DFT results

RhNiSi3Ge (Cm) by r²SCAN → relative energy vs. Pm ordering 7.037 meV atom⁻¹
orthorhombic K2LiSb (Cmcm) by optPBE-vdW → min. optical phonon freq. at Γ (imag. as negative) 59.09 cm⁻¹